Simulation summary

At the rVV10 level, a 2D slab of SnSb2Se2Te2 (R3m, rhombohedral) (layer count 1) shows a conduction-band effective mass of 0.10 m0.
According to DFT (PBE), the (100) face of RuPtO4 (Cmmm, orthorhombic) (9.7 Å thick film) has a specific surface energy of 1.1 J/m².
According to DFT-LDA, a neutral tellurium monovacancy (VTe) (next to 1 Cd and 3 Zn) in CdZn2STe2 (Cm, monoclinic) (36-atom cell, μi = μi(pure element)) (remark: doubtful: it includes the strain energy of another functional's geometry) has a defect formation enthalpy ΔHf of 3.3 eV.
According to hybrid DFT (HSE06), the (0001) face of β-tin(IV) nitride (P63/m, hexagonal) (8.6 Å thick film) has a computed energy band gap of 1.0 eV. As measured, bulk Sn3N4 (γ, spinel, Fd-3m) has a band gap of 1.55 eV.
At the PET-OMat-S (machine-learned potential) level, the (001) surface of In (Im-3m) (5.6 Å film) shows a specific surface energy of 0.4 J/m². When In (I4/mmm) is measured, the mean surface energy is 0.63 J/m² (generally measured just below melting point).
At the revTPSS level, substitutional arsenic on the sulfur site (AsS) in Mg3SSeTe (Imm2, orthorhombic) (1 of 5 replaced) shows a total magnetization of the cell of 1 μ_B and a largest local magnetic moment (spin contribution) of 0.320 μ_B.
At the HSE06@PBE level, the (11-20) surface of CaMgS2 (R-3m) (7.7 Å film) shows a valence band maximum below the vacuum level of 5.5 eV.
At the DFT (PBEsol) level, the (100) face of TiW (Cmmm, orthorhombic) (11.0 Å thick film) shows a density of states within about 0.2 eV of the Fermi energy of 1.291 states/eV per atom.
At the DFT-LDA level, Fe3Ni2 (Immm, orthorhombic) shows a density of states within about 0.2 eV of the Fermi energy of 1.166 states/eV per atom, a DOS spin polarization near EF of -5.27 % and a largest local magnetic moment (spin contribution) of 2.373 μ_B. In experiments on Fe0.6Ni0.4 (alloy, Fm-3m), the ordered moment is 2.44 μB (polycrystal, for Fe, 298 K, disordered, neutron scattering).
According to CHGNet 0.3.0 (machine-learned potential), cubic perovskite strontium hafnium oxide has a V/N of 14 A^3/atom.
According to revPBE, the (11-20) surface of WC-type NbN (P-6m2) (8.9 Å film) (remark: doubtful: it includes the strain energy of another functional's geometry) has a specific surface energy of 2.9 J/m².
At the DFT (PBE) level, the (10-10) face of CaAg4Bi2 (R-3m, rhombohedral) (5.6 Å thick film) shows a work function Φ of 4.1 eV.
At the rev-vdW-DF2 level, NbW3S2Se6 (P3m1, trigonal) shows a density of states within about 0.4 eV of the Fermi energy of 0.249 states/eV per atom.
According to DFT (PBEsol), the (11-20) face of InGaPSb (R3m, rhombohedral) (4.2 Å thick film) has a valence band maximum below the vacuum level of 5.1 eV.
According to DFT (r2SCAN), Nb6BC3 (Amm2, orthorhombic) has a V/N of 12 A^3/atom.
At the DFT (PBE) level, Cs2PtC2 (P-3m1) shows a ⟨ε∞⟩ of 6.847.
According to DFT (PBE), the (001) surface of Cu4TiS4 (I-42m) (21.4 Å film) has an EA of 4.6 eV.
According to DFT (PBEsol), Ta2TiC3 (Immm, orthorhombic) has a calculated density of 11.60 g/cm^3, a mean NN distance of 2.187 Å, an a-axis lattice constant of 3.113 Å, a cell length b of 4.396 Å, a lattice constant c of 9.329 Å and an average nearest-neighbor distance around Ta (CN = 6) of 2.205 Å.
According to MACE-MPA-0+D3(BJ) (machine-learned potential), MgTiN2 (Pnma, orthorhombic) has an E_f of -1.5 eV/atom.
At the DFT (PBEsol) level, the (010) surface of CoPtNi (Imm2) (3.6 Å film) shows a mean NN distance of 2.422 Å, a film thickness (nucleus to nucleus) of 1.738 Å and a shortest nearest-neighbor distance of 2.386 Å.
According to DFT (r2SCAN), InGaPAs (I212121, orthorhombic) has a V/N of 24 A^3/atom.
According to DFT-LDA, the (11-20) face of Ga4AlP5 (R3m, rhombohedral) (3.8 Å thick film) has a valence band maximum below the vacuum level of 5.8 eV.
At the DFT (r2SCAN) level, the (11-20) surface of C2Si (P3m1) (8.8 Å film) shows an EA of 4.8 eV.
At the DFT (PBE) level, the (11-20) face of NiAs-type chromium monoantimonide (8.0 Å thick film) shows a mean NN distance of 2.699 Å, a film thickness (nucleus to nucleus) of 6.298 Å and a shortest nearest-neighbor distance of 2.682 Å.
At the DFT (PBE) level, a neutral C vacancy (site 2 of 2) in 4H-SiC (P63mc) (32-atom cell) shows a mean outward NN displacement Δr around the defect of 0.003 Å and a maximum host-atom displacement of 0.088 Å.
At the DFT (r2SCAN) level, NbW2CrP2 (P4mm, tetragonal) shows a density of states within about 0.2 eV of the Fermi energy of 0.466 states/eV per atom.
According to PBE+D3(BJ), a 2D slab of InGa2AlS6 (Cm, monoclinic) (layer count 1) has a mean NN distance of 2.315 Å, a vertical height h between the lowest and highest atoms of 5.866 Å, an a-axis lattice constant of 3.602 Å and a cell length b of 6.931 Å.
According to DFT (PBE), a neutral silicon monovacancy (VSi) (next to 2 Ir, 1 Mo, 2 Si and 4 Ti) in Ti2MoIrSi4 (Pm, monoclinic) (32-atom cell, μi = μi(pure element)) has a defect formation enthalpy ΔHf of 1.0 eV.
At the DFT (PBE) level, Sb substituting for W (next to 6 Se) in a sheet of W4Se7S (8.33% Sb) (remark: doubtful) shows a total magnetization of the cell of 0.000 μ_B and a largest local magnetic moment (spin contribution) of 0.000 μ_B.
According to DFT (PBE), a neutral phosphorus monovacancy (VP) in Cs4PBr (R-3m, rhombohedral) (supercell of 24 atoms) has a mean outward NN displacement Δr around the defect of 0.233 Å and a maximum host-atom displacement of 0.269 Å.
At the DFT-LDA level, SnSiGe2 (P-4m2, tetragonal) (remark: doubtful: it includes the strain energy of another functional's geometry) shows a formation energy referenced to the F-43m phases of SiGe and SnGe of 39.03 meV per atom.
According to HSE06@PBE, rutile hafnium dioxide has a computed energy band gap of 5.7 eV. As measured, HfO2 (phase not stated) has a band gap of 5.6 eV.